Computed values

DFT (PBEsol) predicts that AlGaNi6 (P4/mmm, #123) (under 1.5 GPa) has an atomic volume of 11 A^3/atom. DFT (PBEsol) predicts that Ni3Co3FeMn (P-4m2, #115) ((001)-plane biaxial strain: +3.6%) has a cell parameter a of 3.638 angstrom, a unit cell dimension c of 6.577 angstrom, a theoretical density of 8.847 g cm⁻³, a nearest-neighbor distance averaged over all atoms of 2.436 angstrom, a shortest Ni–neighbor distance in the first coordination shell of 2.444 angstrom and a maximum first-shell bond length around nickel of 2.572 angstrom. BLYP+D3 predicts that sinoite (disilicon dinitride oxide) ([100] axis strained uniaxially by +1%) has a directional harmonic mean hole mass ⟨1/mh*⟩⁻¹ of 1.984 m_0. MACE-MPA-0 (machine-learned potential) predicts that Ba2AlNbO6 (Fm-3m) has an incompressibility of 159 GPa. DFT (PBE) predicts that CoMnAs2 (Pmn21) (at 4 GPa) has a D(E) averaged from about 0.2 eV below to about 0.2 eV above EF of 0.792 states/eV per atom, a spin polarization P close to the Fermi level of -66.03 % and a largest atomic spin magnetic moment of 1.304 Bohr magnetons. PET-OMat-S+D3(BJ) (machine-learned potential) gives scandium(III) selenide (R-3m, #166) a C44 of 14.92 GPa and a polycrystalline Poisson's ratio ν (Hill average) of 0.244. RPBE gives BaCuSF (P4/nmm) (on the lattice of BaCuSeF) a computed smallest direct gap of 1.569 eV. When BaCuSF (P4/nmm) is measured, the band gap is 3.2 eV (298 K, bulk, undoped). DFT (PBE) predicts that NbTaN2 (Pmm2, #25) (remark: doubtful: it includes the strain energy of another functional's geometry) has an E_form of -1.2 eV atom⁻¹.